Calculated properties

According to SevenNet-l3i5 (machine-learned potential), Zr3Sc3Ru2Pd4 [I4/mmm] (+0.8% biaxial strain in the (110) plane) (remark: without LO-TO splitting) has a highest-frequency Γ mode without LO–TO splitting of 231 cm^-1.
At the DFT-PBEsol level, GdNSn [P4/nmm, tetragonal] shows a minimum optical phonon frequency ω_min at the Γ point (imaginary modes negative) of 36.76 cm^-1.